r2SCAN gives Ti5ZnGa3 (space group P6_3/mcm) a mean atoms-in-molecules (AIM) charge on Ti of 1.02 e, a mean atoms-in-molecules (AIM) charge on Zn of -0.61 e and a mean atoms-in-molecules (AIM) charge on Ga of -1.49 e. r2SCAN+rVV10 predicts that MgInSn2Se5 (space group Cmc2_1) has a mean atoms-in-molecules (AIM) charge on Mg of 1.67 e, a mean atoms-in-molecules (AIM) charge on In of 1.08 e, a mean atoms-in-molecules (AIM) charge on Sn of 1.01 e and a mean atoms-in-molecules (AIM) charge on Se of -0.95 e. r2SCAN+rVV10 predicts that C14H18BrNOS (space group P21) has a mean atoms-in-molecules (AIM) charge on C of 0.11 e, a mean atoms-in-molecules (AIM) charge on H of 0.06 e, a mean atoms-in-molecules (AIM) charge on O of -1.25 e, a mean atoms-in-molecules (AIM) charge on N of -1.31 e, a mean atoms-in-molecules (AIM) charge on S of -0.01 e and a mean atoms-in-molecules (AIM) charge on Br of -0.08 e. r2SCAN gives Y4ZrAg5 (space group P4/mmm) a mean atoms-in-molecules (AIM) charge on Y of 1.58 e, a mean atoms-in-molecules (AIM) charge on Zr of 1.23 e and a mean atoms-in-molecules (AIM) charge on Ag of -1.51 e. r2SCAN predicts that YAuSb2 (space group P4/nmm) has a mean atoms-in-molecules (AIM) charge on Y of 1.70 e, a mean atoms-in-molecules (AIM) charge on Au of -0.59 e and a mean atoms-in-molecules (AIM) charge on Sb of -0.55 e. r2SCAN predicts that Ho2Zn17 (space group P6_3/mmc) has a mean atoms-in-molecules (AIM) charge on Ho of 1.53 e and a mean atoms-in-molecules (AIM) charge on Zn of -0.18 e. r2SCAN predicts that HfFe2Pd8 (space group C2/m) has a mean atoms-in-molecules (AIM) charge on Hf of 1.86 e, a mean atoms-in-molecules (AIM) charge on Fe of 0.77 e and a mean atoms-in-molecules (AIM) charge on Pd of -0.43 e. r2SCAN+rVV10 predicts that KAgCu2Cl4 (space group I222) has a mean atoms-in-molecules (AIM) charge on K of 0.86 e, a mean atoms-in-molecules (AIM) charge on Ag of 0.58 e, a mean atoms-in-molecules (AIM) charge on Cu of 0.56 e and a mean atoms-in-molecules (AIM) charge on Cl of -0.64 e.